| compound | space group | system | functional | remark | result |
|---|---|---|---|---|---|
| low-density amorphous structure of InGaZnO4 at 5.53 grams per cubic centimetre | - | O atom (bonded to 1 In, 1 Ga and 1 Zn; to 1 In, 1 Ga and 2 Zn without the defect; 1.90 Å from the defect) at an O vacancy (charge +2; the missing O was bonded to 1 In, 2 Ga and 1 Zn; nearest metals In at 2.4 Å, Ga at 2.5 Å, Zn at 2.5 Å, Ga at 2.7 Å and Ga at 3.3 Å) | LAK on r2SCAN geometries | such values missed their lab check; a learned potential made the glass | ¹⁷O quadrupolar coupling constant C_Q 4.26 MHz |
| dried non-crystalline SiO2 featuring exposed, strained Si sites and free OH groups at an areal density of 1.4 nm⁻² | - | reaction SiHCl3 → SiHCl2* + Cl* (opening one of the surface's Si-O bonds), 1.45 nm² cell | ωB97M-V//r2SCAN+rVV10 | not checked against measurements; one patch of a glass that a learned potential made; the slab has a lower form | annealed-surface reaction energy, separated reactants to adsorbed products -1.47 eV |
| tantalum arsenide (TaAs) | I4_1md, No. 109 | free-standing 0.95 nm diameter [110] nanowire, 20 atoms per repeat, as Ta10As10, 300 K, current along the wire | RPBE on rescaled r2SCAN geometries | not checked against measurements; partly reconstructed from the ideal cut | ballistic conductance at E − EF = -0.2 eV 2.00 G₀; ballistic conductance at E − EF = -0.1 eV 2.03 G₀; ballistic conductance at E − EF = +0.1 eV 2.04 G₀; ballistic conductance at E − EF = +0.2 eV 1.54 G₀ |
| Mo(C6H6)(CO) adsorbed on Mo(110) | - | - | rev-vdW-DF2 | close to its periodic image, so may depend on the cell's size | r(C–H) within the adsorbate 1.14 Å; r(C–O) within the adsorbate 1.32 Å |